BaC6 (P63/mmc): theory against experiment

Resistivity at 300 K: calculated: DFT (r2SCAN) 8.57 μΩ cm | measured: 3.85 μΩ cm (in the basal plane, 300 K, electrical conductivity, graphite intercalation compound)
Band gap: calculated: r2SCAN+rVV10 0.00 eV; DFT (r2SCAN) 0.00 eV; hybrid DFT (HSE06) 0.00 eV | measured: 0 eV (a metal, no gap)